- the aqueous cleavage of the Si-N bond of Si(OH)3-NHSiH3 (a cluster model of silicon nitride) by OH⁻, 6 further explicit waters, etchant at 1 mol/L, associative path: LC-ωPBE-D3(BJ)/SMD//B3LYP-D4 (remark: this method missed its lab check; the change with temperature is unreliable; ωB97M-V's Si-N barriers are far below those from measured etch rates) log₁₀(k_TST/s⁻¹) per bond (80 °C, [etchant] = 1 M) 3.4
- cleavage of the Si–N bond of the silicon nitride cluster model SiF3-NHSiH3 by HF in aqueous solution, 1 further explicit water, etchant at 1 mol/L, associative path: DLPNO-CCSD(T)/CBS//B3LYP-D4 plus ωB97M-V/SMD solvation (remark: this method missed its lab check; the change with temperature is unreliable; rough, as its top isn't a saddle; ωB97M-V's Si-N barriers are far below those from measured etch rates) log₁₀(k_TST/s⁻¹) per bond (80 °C, [etchant] = 1 M) 3.2
- Ge-Se bond breaking by HCl(aq) in GeSe modeled as a GeH2(OH)-SeGeH3 cluster, 3 further explicit waters, etchant at 1 mol/L, its parts already together, associative path: LC-ωPBE-D3(BJ)/SMD//B3LYP-D4 (remark: this method missed its lab check; the change with temperature is unreliable) log10 of the reaction rate per bond in 1/s from the Eyring equation at 80 °C with the preassociated etchant complex at 1 M 3.1
- the aqueous cleavage of the Ge-Si bond of GeH(SiH3)(OH)-SiH3 (a cluster model of SiGe) by F⁻ with NH4⁺, 3 further explicit waters, etchant at 1 mol/L, its parts already together, direct path with no adduct: LC-ωPBE-D3(BJ)/SMD//B3LYP-D4 (remark: this method missed its lab check; the change with temperature is unreliable; rough, as its top isn't a saddle; ωB97M-V's barriers for Ge and SiGe are far above those from measured etch rates) log10 of the reaction rate per bond in 1/s from the Eyring equation at 80 °C with the preassociated etchant complex at 1 M -11.0
- the aqueous cleavage of the Si-Si bond of SiF3-Si(SiH3)2GeH3 (a cluster model of SiGe) by HF, 3 further explicit waters, etchant at 1 mol/L, associative path: r²SCAN-D4/SMD//B3LYP-D4 (remark: this method missed its lab check; the change with temperature is unreliable; B3LYP-D4 and ωB97M-V disagree, so the saddle may be misplaced) log₁₀(k_TST/s⁻¹) per bond (80 °C, [etchant] = 1 M) -1.0
- breaking of the Si–F bond in Si(OH)3-F by aqueous OH⁻, 4 further explicit waters, etchant at 1 mol/L, associative path: ωB97M-V/C-PCM//B3LYP-D4 (remark: this method missed its lab check; the change with temperature is unreliable) log₁₀(k_TST/s⁻¹) per bond (80 °C, [etchant] = 1 M) 6.8
- breaking of the Si-O bond in a cluster model of SiO2, Si(OSiH3)(OH)2-OSiH3, on reaction with OH⁻ in the aqueous phase, no further explicit waters, etchant at 1 mol/L, associative path: PBE0-D3(BJ)/SMD//B3LYP-D4 (remark: this method missed its lab check; the change with temperature is unreliable; with so few waters the barrier may be far off) log₁₀(k_TST/s⁻¹) per bond (80 °C, [etchant] = 1 M) 3.4
- the aqueous cleavage of the Ga-O bond of [Ga(OH)3-OSi(OH)3]⁻ (a cluster model of a silicate of Ga) by HF2⁻, 3 further explicit waters, etchant at 1 mol/L, a path on which the metal first binds the new group: LC-ωPBE-D3(BJ)/SMD//B3LYP-D4 (remark: this method missed its lab check; the change with temperature is unreliable; continuum solvation is poor at so high a charge; the metal has fewer neighbors than in many solids, so may react far more easily than its film; the metal may hold too few waters; ωB97M-V's barriers on metals are below measured ones; forms with a further bridge, which can be much lower, were left out) log₁₀(k_TST/s⁻¹) per bond (80 °C, [etchant] = 1 M) 5.8
- aqueous-phase hydrolysis of the Si-Ge linkage by water in the Si(GeH3)(OH)2-GeH3 cluster representing SiGe, 3 further explicit waters, in pure water, associative path: DLPNO-CCSD(T)/CBS//B3LYP-D4 plus ωB97M-V/SMD solvation (remark: this method missed its lab check; the change with temperature is unreliable; ωB97M-V's barriers for Ge and SiGe are far above those from measured etch rates) decadic logarithm of the Eyring–Polanyi rate per bond in s⁻¹ at 80 °C in neat water -0.7, decadic logarithm of the Eyring–Polanyi rate per bond in s⁻¹ at 160 °C in neat water 0.3
- aqueous-phase reaction in which ClO⁻ oxidizes the Ge-Ge bond of the germanium model cluster GeH(GeH3)2-GeH3, 3 further explicit waters, etchant at 1 mol/L, one-step oxidation: ωB97M-V/C-PCM//B3LYP-D4 (remark: this method missed its lab check; the change with temperature is unreliable; only the oxidant's O transfer was searched, and its Cl transfer may be much faster; ωB97M-V's barriers for Ge and SiGe are far above those from measured etch rates) log₁₀(k_TST/s⁻¹) per bond (80 °C, [etchant] = 1 M) -6.2
- the aqueous cleavage of the Si-N bond of Si(NH2)(OH)2-NHSiH3 (a cluster model of silicon nitride) by H2PO4⁻, 3 further explicit waters, etchant at 1 mol/L, associative path: r²SCAN-D4/SMD//B3LYP-D4 (remark: this method missed its lab check; the change with temperature is unreliable; probably overstates the barrier, as another protonated group would leave first; ωB97M-V's Si-N barriers are far below those from measured etch rates) log₁₀(k_TST/s⁻¹) per bond (80 °C, [etchant] = 1 M) 8.0, log₁₀(k_TST/s⁻¹) per bond (160 °C, [etchant] = 1 M) 7.4
- aqueous etching of the Hf–O linkage of the cluster Hf(OH)3-OZr(OH)3, a model of doped or mixed HfO2, by H3PO4, 3 further explicit waters, etchant at 1 mol/L, a path on which the metal first binds the new group: PBE0-D3(BJ)/SMD//B3LYP-D4 (remark: this method missed its lab check; the change with temperature is unreliable; the metal has fewer neighbors than in many solids, so may react far more easily than its film; the metal may hold too few waters; ωB97M-V's barriers on metals are below measured ones; forms with a further bridge, which can be much lower, were left out) log₁₀(k_TST/s⁻¹) per bond (80 °C, [etchant] = 1 M) 4.3, log₁₀(k_TST/s⁻¹) per bond (160 °C, [etchant] = 1 M) 5.9